We ran r²SCAN on Ti substituted for Mo at the coincidence heterointerface between (110)-oriented tetragonal MoSi₂ and (0001)-oriented β-Si₃N₄ (substituting on the most compressed Mo site, one solute atom per 0.53 nm², matched at 3:1 surface cells, rotated by 29.9°, Si3N4 strained by 3.1% and 2.8%) (remark: not checked against measurements; an idealized interface, with no sites tried inside the Si3N4) and found that its impurity segregation energy with respect to a substitutional lattice site in bulk MoSi₂ (negative if bound) is 0.03 eV. When As substituting for Si at the coincidence interface of tetragonal MoSi2(110) with N-terminated WC-type TaN(0001) (substituting on the most compressed Si site, one solute atom per 0.71 nm², matched at 4:9 surface cells, rotated by 0.1°, TaN strained by 2.8% and 2.5%) is calculated with r²SCAN (remark: not checked against measurements; an idealized interface, with no sites tried inside the TaN), the impurity segregation energy with respect to a substitutional lattice site in bulk MoSi₂ (negative if bound) is 0.81 eV. We ran GGA-PBEsol on the S_Si substitutional defect at the (103) symmetric [010]-tilt grain boundary in C11b MoSi₂ (one solute atom per 0.99 nm²) (remark: not checked against measurements) and found that its minimum segregation energy over all sites, relative to a substitutional site in bulk MoSi₂ (negative if bound) is -0.24 eV. When tetragonal MoSi₂(110) ∥ Ru(0001) coincidence interface with C on an Si site (one solute atom per 1.24 nm², matched at 7:19 surface cells, rotated by 4.2°, Ru strained by 1.6% and 1.3%) is calculated with GGA-PBEsol (remark: not checked against measurements; an idealized interface, with no sites tried inside the Ru; the solute relaxes over 1 Å off that site), the minimum segregation energy over all sites, relative to a substitutional site in bulk MoSi₂ (negative if bound) is -1.34 eV. We ran r²SCAN on Mn substituting for Mo at the coincidence interface of tetragonal MoSi2(110) with Si-terminated 3C-SiC(111) (substituting on the most open Mo site, one solute atom per 0.71 nm², matched at 4:9 surface cells, rotated by 0.1°, SiC strained by -2% and -2.3%) (remark: not checked against measurements; an idealized interface, with no sites tried inside the SiC) and found that its impurity segregation energy with respect to a substitutional lattice site in bulk MoSi₂ (negative if bound) is -0.72 eV. When S substituting for Si at the coincidence interface of tetragonal MoSi2(110) with two sheets of graphene (one solute atom per 0.71 nm², matched at 4:13 surface cells, rotated by 13.9°, graphene strained by 2.1% and 1.8%) is calculated with RPBE+D4 (remark: not checked against measurements; an idealized interface, with no sites tried inside the graphene; its dispersion energy is unsure; its electronic state is unsure; the solute relaxes over 1 Å off that site), the minimum segregation energy over all sites, relative to a substitutional site in bulk MoSi₂ (negative if bound) is -1.41 eV.